First-principles data

With r2SCAN+SOC, we obtain for SnZn2AuCa (space group I4mm) (fixed CaAuZn2Ge cell) a density of states within about 0.2 eV of the Fermi level of 0.352 states/eV per atom.

Calculations on ordered W0.25Mo0.75C (space group P-6m2) with r2SCAN+D3(BJ)-ATM yield a density of states within about 0.2 eV of the Fermi level of 0.195 states/eV per atom.

With PBEsol, we obtain for In2Au2B (space group Immm) a density of states within about 0.2 eV of the Fermi level of 0.299 states/eV per atom.

Calculations on hcp elemental ruthenium (+3% uniaxial strain parallel to [0001]) with N12 yield a density of states within about 0.2 eV of the Fermi level of 0.874 states/eV per atom, a mean Fermi velocity of 6.168 10⁵ m/s and a uniaxial stress, positive in tension of 16.46 GPa.

Calculations on Pt2TiLaGe2 (space group P-3m1) with LDA yield a density of states within about 0.2 eV of the Fermi level of 0.644 states/eV per atom.

Calculations on Ti4Al3 (space group I4/mmm) (on the lattice of V4Al3) with HSE06 yield a density of states within about 0.2 eV of the Fermi level of 0.667 states/eV per atom.

Calculations on TiCuP2 (space group P4/nmm) with MS-B86bl (remark: doubtful: the average over energy may be far from the value at the Fermi level itself, and can even change the other way) yield a density of states within about 0.2 eV of the Fermi level of 0.343 states/eV per atom.

With PBEsol, we obtain for SnNbBa2O6 (space group P4/mmm) a density of states within about 0.2 eV of the Fermi level of 0.308 states/eV per atom, a shear modulus (Hill average) of 81.71 GPa, a Young's modulus (Hill average) of 197.6 GPa, an elastic constant C11 of 241.1 GPa, an elastic constant C12 of 41.12 GPa and an elastic constant C13 of 55.95 GPa.

With r2SCAN, we obtain for SnInV4C2 (space group P-6m2) a density of states within about 0.2 eV of the Fermi level of 0.727 states/eV per atom.

Calculations on Ti2Hf2CN3 (space group P4mm) with PBEsol yield a density of states within about 0.2 eV of the Fermi level of 0.322 states/eV per atom, a shear modulus (Hill average) of 179.1 GPa, a Young's modulus (Hill average) of 438.3 GPa, an elastic constant C11 of 515.0 GPa, an elastic constant C12 of 206.8 GPa and an elastic constant C13 of 106.9 GPa.

With HSE06, we obtain for Bi2N (space group I41/amd) a density of states within about 0.2 eV of the Fermi level of 0.311 states/eV per atom.

Calculations on cobaltous sulfide (space group F-43m) with rev-vdW-DF2 yield a density of states within about 0.2 eV of the Fermi level of 1.103 states/eV per atom and a mean Fermi velocity of 4.422 10⁵ m/s.

Calculations on AgCuSc2 (space group P4/mmm) with OFR2 (remark: doubtful) yield a density of states within about 0.2 eV of the Fermi level of 0.718 states/eV per atom and a mean Fermi velocity of 3.937 10⁵ m/s.

With LDA, we obtain for TiWTa2 (space group Fm-3m) (fixed Ta2WCu cell) a density of states within about 0.2 eV of the Fermi level of 1.306 states/eV per atom and a mean Fermi velocity of 5.165 10⁵ m/s.

With PBEsol, we obtain for In2Cu2Sr (space group I4/mmm) (fixed SrIr2In2 cell) a density of states within about 0.2 eV of the Fermi level of 0.508 states/eV per atom, a Drude plasma energy (mean over directions) of 5.956 eV, a Drude plasma energy (in the basal plane) of 6.352 eV, a Drude plasma energy (along c) of 5.071 eV, a resistivity times mean free path, ρλ (mean over directions) of 11.30 10⁻¹⁶ Ω m² and a resistivity times mean free path, ρλ (in the basal plane) of 9.872 10⁻¹⁶ Ω m².

With HSE06, we obtain for Nb4VCN4 (space group P-6m2) a density of states within about 0.2 eV of the Fermi level of 0.200 states/eV per atom.

Calculations on Al4NAs3 (space group Amm2) (biaxially strained by +1% in the (010) plane) with vdW-DF-cx (remark: doubtful: the average over energy may be far from the value at the Fermi level itself, and can even change the other way) yield a density of states within about 0.2 eV of the Fermi level of 0.116 states/eV per atom.

With r2SCAN+SOC, we obtain for Ru4NbTi3 (space group Pmmm) a density of states within about 0.2 eV of the Fermi level of 0.390 states/eV per atom.

With r2SCAN, we obtain for ZrV2B2 (space group I4/mmm) a density of states within about 0.2 eV of the Fermi level of 0.461 states/eV per atom, a Drude plasma energy (mean over directions) of 4.886 eV, a Drude plasma energy (in the basal plane) of 4.976 eV, a Drude plasma energy (along c) of 4.702 eV, a resistivity times mean free path, ρλ (mean over directions) of 11.08 10⁻¹⁶ Ω m² and a resistivity times mean free path, ρλ (in the basal plane) of 10.66 10⁻¹⁶ Ω m².

With LDA, we obtain for AlCuTa2 (space group I4/mmm) a density of states within about 0.2 eV of the Fermi level of 0.468 states/eV per atom and a mean Fermi velocity of 4.800 10⁵ m/s.

With r2SCAN, we obtain for Sn4HgSeTe4 (space group R3m) a density of states within about 0.2 eV of the Fermi level of 0.155 states/eV per atom.

Calculations on RuWTi4 (space group P4/mmm) with PBEsol yield a density of states within about 0.2 eV of the Fermi level of 1.455 states/eV per atom, a Drude plasma energy (mean over directions) of 4.712 eV, a Drude plasma energy (in the basal plane) of 5.246 eV, a Drude plasma energy (along c) of 3.400 eV, a resistivity times mean free path, ρλ (mean over directions) of 7.114 10⁻¹⁶ Ω m² and a resistivity times mean free path, ρλ (in the basal plane) of 5.800 10⁻¹⁶ Ω m².

Calculations on IrLa (space group Cmcm) with vdW-DF yield a density of states within about 0.2 eV of the Fermi level of 0.261 states/eV per atom and a mean Fermi velocity of 2.631 10⁵ m/s.

With HSE06, we obtain for TaRuCN (space group Amm2) a density of states within about 0.2 eV of the Fermi level of 0.370 states/eV per atom.

Calculations on fluorite-type Ga2Pt (+2% uniaxial strain parallel to [001]) with MS-B86bl yield a density of states within about 0.2 eV of the Fermi level of 0.370 states/eV per atom, a mean Fermi velocity of 10.76 10⁵ m/s, a Drude plasma energy (mean over directions) of 8.336 eV, a Drude plasma energy (in the basal plane) of 8.184 eV, a Drude plasma energy (along c) of 8.632 eV and a resistivity times mean free path, ρλ (mean over directions) of 8.097 10⁻¹⁶ Ω m².

With LAK, we obtain for fluorite-type cobalt disilicide (space group Fm-3m) (-1% uniaxial strain parallel to [111]) a density of states within about 0.2 eV of the Fermi level of 0.328 states/eV per atom, a mean Fermi velocity of 7.712 10⁵ m/s, an energy relative to the unstrained cell of 1.061 meV/atom and a uniaxial stress, positive in tension of -2.620 GPa.

Calculations on NbTiP2 (space group R3m) with optPBE-vdW yield a density of states within about 0.2 eV of the Fermi level of 0.698 states/eV per atom and a mean Fermi velocity of 3.273 10⁵ m/s.

With AM05, we obtain for Ni2W (space group P6/mmm) a density of states within about 0.2 eV of the Fermi level of 0.760 states/eV per atom and a mean Fermi velocity of 4.361 10⁵ m/s.

Calculations on In2ZnSc (space group P4/mmm) with LDA yield a density of states within about 0.2 eV of the Fermi level of 0.341 states/eV per atom and a mean Fermi velocity of 7.621 10⁵ m/s.

Calculations on SrAu2GaSn (space group Imm2) with PBEsol yield a density of states within about 0.2 eV of the Fermi level of 0.450 states/eV per atom.

Calculations on ordered AuGa0.25Al0.75 (space group P4/mmm) (fixed Rh4GaAl3 cell) with r2SCAN yield a density of states within about 0.2 eV of the Fermi level of 0.274 states/eV per atom.

With LDA, we obtain for ordered Si0.5Sn0.5 (space group Cm) a density of states within about 0.2 eV of the Fermi level of 0.041 states/eV per atom.